According to harmonic transition-state theory on rev-vdW-DF2, the reaction AlH3* → AlH2* + H* on Rh(111) (remark: this method missed its lab check on barriers; a bond is so stretched that an adsorbate may be little more than its pieces) has a common logarithm of the rate constant of the back reaction in s⁻¹ per site, at 300 °C and unit coverages of 12.5.
According to transition-state theory on r²SCAN+rVV10, the reaction Mo(NtBu)2(NMe2)2 → Mo(NtBu)(NMe2)2* + NtBu* (Mo(NtBu)2(NMe2)2 = bis(tert-butylimido)bis(dimethylamido)molybdenum) at a full inhibitor layer of acetic acid (bound by AcOH → C2H3O* + O* + ½ H2; 3.9 per nm²), less one molecule per cell, on bare Mo(110) surface (1.54 nm² cell, gas at 10 Pa) (remark: not checked against measurements; from a constrained structure, not a true saddle; the inhibitors move aside, over an unknown barrier; with estimated vibrations) has an Arrhenius activation energy for reaction from the adsorbed state (250 °C) of 1.45 eV, a log10 of the prefactor of the reaction from the adsorbed state in s⁻¹ at 250 °C of 9.5, a log k (base 10, k in s⁻¹) for the surface reaction from the adsorbed state at 250 °C of -4.4, a log10 of the backward rate constant (s⁻¹) at 250 °C of -4.8 and a log10 of the probability of reaction per gas-surface collision at 250 °C of -12.8.